{"formula": "cyclo[CH₂CH₂CH₂CHCH](ads) → cyclo[CH₂CH₂CHCHCH](ads) + H(ads) over Al-terminated Al₃Ta (110)", "xc": "RPBE//rev-vdW-DF2", "E_TS relative to the gas-phase reactant [eV]": 1.51}
{"formula": "amorphous indium zinc oxide with an atomic In:Zn ratio of 5:1", "case": "O atom (bonded to 2 In and 2 Zn; 3.37 Å from the defect) at an O vacancy holding one H (charge +1; as H on metal; the missing O was bonded to 4 In; nearest metals In at 2.0 Å, In at 2.2 Å, In at 2.8 Å, In at 3.0 Å and In at 3.6 Å)", "xc": "r²SCAN", "remark": "such values missed their lab check; a learned potential made the glass", "¹⁷O quadrupole coupling constant (C_Q) [MHz]": -3.03, "electric field gradient asymmetry parameter": 0.82}
{"formula": "aqueous [Cu(C2H7NO)(OH)(H2O)2]⁺", "case": "square pyramidal, doublet, ligand bound by 1 alcohol OH and 1 amine N, protonated at coordinated alcohol O; ligand, in any protonation state: ethanolamine", "xc": "B3LYP-D4/C-PCM with no outer waters", "bond length r(O-H) at the H bearing the most positive charge [Å]": 0.972, "zero point energy E_ZP [kJ mol⁻¹]": 426.4, "co-ordination number of the copper centre": 5}
{"formula": "gaseous O2CH⁻", "case": "anion of: the neutral radical of the formato ligand", "xc": "ωB97M-V//ωB97X-D3(BJ)", "multiplicity of the electronic ground state": 1}
{"formula": "bare (0001)-oriented β-Si₃N₄ surface", "case": "C atom (bonded to H and 2 C, and to Si of the surface) of intact adsorbed acetylacetone (enol), coverage = 0.67/nm2", "xc": "r2SCAN+rVV10", "remark": "the surface is metastable, as it has a lower form; at best metastable, as a reacted form is lower", "C–H bond length [Å]": 1.09, "smallest bonded C–C distance [Å]": 1.45, "max. C-C bond distance [Å]": 1.56, "length of the C-Si bond to the substrate [Å]": 2.00, "height h above the top non-H atom of the adsorbate-free slab [Å]": 1.3}
{"formula": "intermediate in the gas-phase ligand metathesis WF₆ + AlH₃ → WHF₅ + AlH₂F", "case": "singlet, with both the reactant and the product bonds", "xc": "PBE0-D3(BJ)//ωB97X-D3(BJ)", "remark": "not checked against measurements", "enthalpy change from the free reactants at 298 K [kJ mol⁻¹]": -75.0}
{"formula": "amorphous In2O3", "case": "O atom (bonded to 3 In; 2.69 Å from the defect) at interstitial H (charge -1; as a hydroxyl; nearest metals In at 2.7 Å, In at 2.9 Å, In at 2.9 Å, In at 3.0 Å and In at 3.2 Å)", "xc": "HSE06 on r2SCAN geometries", "remark": "such values missed their lab check; a learned potential made the glass; the structure isn't a minimum in HSE06; it may ionize in a larger cell; metals trap two of the electrons, and in HSE06 such forms are almost never as stable as charge +1; includes a lasting rearrangement of the glass", "¹⁷O quadrupole coupling constant (C_Q) [MHz]": 5.55}
{"formula": "underdense amorphous InGaZnO₄ of density 5.53 g/cm³", "case": "O atom (bonded to 2 Ga and 1 Zn at 1.83 to 1.93 Å), quenched, defect-free, sample ID 3", "xc": "LAK on r2SCAN geometries", "remark": "such values missed their lab check; a learned potential made the glass", "¹⁷O quadrupole coupling constant (C_Q) [MHz]": 4.40}
{"formula": "cyclo[CH₂CH₂CH₂CHCH]* → cyclo[CH₂CH₂CHCHCH]* + H* on the Sc/Si-terminated ScSi(010) surface (axes c < a < b)", "xc": "harmonic transition-state theory on r2SCAN+rVV10//rev-vdW-DF2", "remark": "the same calculation in rev-vdW-DF2 missed its lab check on barriers; the program warned about an electronic state", "log10 k_fwd (s⁻¹) at 200 °C": 6.2, "log10 k_fwd (s⁻¹) at 300 °C": 7.4, "log10 k_fwd (s⁻¹) at 400 °C": 8.2, "300 °C reverse rate constant per site at unit coverages, log10(k/s⁻¹)": 3.6, "log10 of the reactive sticking coefficient at 300 °C": -1.6}
{"formula": "surface of dried amorphous SiO₂, with exposed Si atoms under strain and 1.4 free OH per square nanometre", "case": "surface Si atom (bonded to 3 O, and to C of the adsorbate; 1.4 Å below the adsorbate-free surface's top heavy atom) beside reacted GaEt3 (split into C4H10Ga (on O) and C2H5 (on Si)), coverage = 0.69/nm2", "xc": "HSE06 ΔSCF on r2SCAN+rVV10 geometries", "remark": "its lab check passed, but had no case like this; one small patch, and a learned potential made the glass; the surface is metastable, as it has a lower form; other products may be lower", "E_B(Si 2p3/2) (adsorbate-free surface E_vac = 0, calibrated to one experimental line) [eV]": 108.22, "binding energy offset of the silicon 2p3/2 photoemission peak from the substrate's own peak [eV]": -0.63}
{"formula": "P21/c monoclinic phase of Hf₀.₅Zr₀.₅O₂ with Y dopants at 12.5% of cation sites and charge-neutralizing O vacancies at 3.12% of sites", "case": "zero external stress, random alloy modelled by one Hf₁₄Zr₁₄Y₄O₆₂ SQS", "xc": "r2SCAN+rVV10", "direction-averaged clamped-strain static permittivity": 18.1, "smallest eigenvalue of the static ε_r tensor at zero strain change": 15.6, "intermediate principal value of the clamped static dielectric tensor": 18.6, "maximum principal static dielectric constant, strain-clamped": 20.1}
{"formula": "H-covered 4H-SiC(0001) with bilayer steps", "case": "reaction H(g) + H* → H2(g) (abstraction by a radical) at a surface C atom at a step's edge, 2.62 nm² cell", "xc": "rev-vdW-DF2//r2SCAN+rVV10", "remark": "not checked against measurements", "reactant adsorption energy (negative if bound) [eV]": -0.10, "energy of reaction between isolated reactants and isolated products [eV]": -0.33, "reaction energy excluding product desorption (separated reactants to adsorbed products) [eV]": -0.39, "desorption energy of the gas-phase product [eV]": 0.06}